First-principles data

compound  system  method  remark  binding energy (positive if bound) relative to interstitial H 5.8 Å into the amorphous ZrO2 (Fermi level at the VBM of amorphous ZrO2) [eV]  binding energy (positive if bound) relative to interstitial H 5.8 Å into the amorphous ZrO2 (Fermi level at mid-gap of amorphous ZrO2) [eV]
O-deficient site (V_O) with added H close to the a-ZrO2/a-Al2O3 interface  z = 5.4 Å into amorphous ZrO2, with z = 0 at interface 1  DFT-r2SCAN  one site in one model; a lower structure may be missing; the passivant doesn't stay bonded at the defect; includes a wider rearrangement of the stack; not checked against measurements  -0.46  -0.46